Crystal  Symmetry  Method  Remark  Result
SbTeSe  P-1  hybrid DFT (HSE06)  doubtful: the cell's symmetry or starting geometry may have kept it from a lower structure  volume 31.4 Å³ per atom
CuSCO₃F₃  R-3  r2SCAN+rVV10  -  electron effective mass 1.01 electron masses